According to r2SCAN, Cu3Mg2SbO6 in R-3c has a number of 3d electrons per copper atom in filled states of 9.6, a barycentre of the filled part of the Cu 3d band referenced to the valence band edge E_v of -1.43 eV, a number of 5s electrons per antimony atom in filled states of 0.7, a barycentre of the filled part of the Sb 5s band referenced to the valence band edge E_v of -9.89 eV, a number of 5p electrons per antimony atom in filled states of 1.1 and a barycentre of the filled part of the Sb 5p band referenced to the valence band edge E_v of -6.73 eV.